Crystal; Space group; Theory; States at the Fermi level [per eV per atom]
FeCo2InC; P4/mmm; DFT-r2SCAN; 0.58
Ta2FeCo3; R-3m; DFT-r2SCAN; 0.92
Ti5AuAl2; I4/mmm; DFT-r2SCAN; 0.69
YAuAl; P-6m2; DFT-r2SCAN; 0.35
ScC; Pnma; DFT-r2SCAN; 0.27
Nb4WSi3; I4/mcm; DFT-r2SCAN; 0.64
Pd4TlSb2As; Imm2; DFT-r2SCAN; 0.39
Yb2RhOsO6; C2/m; DFT-r2SCAN; 0.90